Task: estimate the PBEsol on HSE06 geometries result for Ca on Al's site next to Zr on Al's site in wurtzite AlN (P63mc) (charge +1, spin 1/2, about C1 symmetry, nucleus: N with 4 Al at 1.85 to 1.90 Å, 2.76 Å from the atom with the most spin).
Answer: ¹⁴N isotropic hyperfine coupling constant 2.40 MHz, ¹⁴N anisotropic hyperfine constant b (A∥ = a + 2b) 4.28 MHz, e²Qq/h (¹⁴N) -0.10 MHz and Voronoi spin population of the atom 0.080 electrons